DFT results

Be4SO3 (Amm2, #38) (under biaxial strain of +2% in the (001) plane) was studied in r²SCAN+D3(BJ), where its static dielectric constant κ equals 9.3. Within GGA-PBEsol, LaScO2Te (I4mm, #107) is found to have a static dielectric constant κ of 31.8. Within GGA-PBEsol, LaAuO2 (R-3m) is found to have a static dielectric constant κ of 13.3. Within GGA-PBEsol, AgAlGeS4 (I-4, #82) is found to have a static dielectric constant κ of 8.7. Ag3AlGa2O6 (C2/m, #12) (uniaxially strained by +2% along [001]) was studied in r²SCAN, where its static dielectric constant κ equals 10.6. In experiments on unstrained BeO (P63mc), the static permittivity is 6.5 (ceramic, at 1 MHz). alpha-beryllium monoxide (under biaxial strain of -2% in the (10-10) plane) was studied in r²SCAN, where its static dielectric constant κ equals 6.7. When NaCN (Fm-3m) is measured, the static permittivity is 7.55. Within r²SCAN, NaCN (sodium cyanide) (Pnma, #62) is found to have a static dielectric constant κ of 2.8. GaSeS (Pmna) was studied in GGA-PBEsol (remark: doubtful: it relaxed to a cell whose proportions differ from the given one's by over 8%), where its static dielectric constant κ equals 17.4. In experiments on TiO2 (rutile, P42/mnm), the static permittivity is 173 (single crystal, along the principal crystal axis). Within r²SCAN, TiO2(B) (C2/m) is found to have a static dielectric constant κ of 29.8. CdBe2S2Se (Imm2, #44) (uniaxial ε_[100] = +1.6%, ε_⊥ = 0) was studied in GGA-PBEsol, where its static dielectric constant κ equals 9.3. LuSc2AlO6 (R3, #146) was studied in r²SCAN+D3(BJ)-ATM, where its static dielectric constant κ equals 16.3. Experimentally, CaGeO3 (perovskite, Pnma) has a static permittivity of 25 (approximate, decompressed high-pressure phase, infrared reflectivity). orthorhombic calcium metagermanate perovskite (uniaxial ε_[001] = +1%, ε_⊥ = 0) was studied in r²SCAN+D3(BJ), where its static dielectric constant κ equals 18.3. YWN3 (R3c, #161) was studied in r²SCAN, where its static dielectric constant κ equals 64.7. Within r²SCAN+D3(BJ), InAl5N6 (P31m, #157) is found to have a static dielectric constant κ of 8.8. YSc2InN4 (P-42m, #111) was studied in r²SCAN, where its static dielectric constant κ equals 11.9. Within r²SCAN, Li2AgBiBr6 (R3, #146) ((0001)-plane biaxial strain: +3%, cell clamped out of plane) is found to have a static dielectric constant κ of 21.5.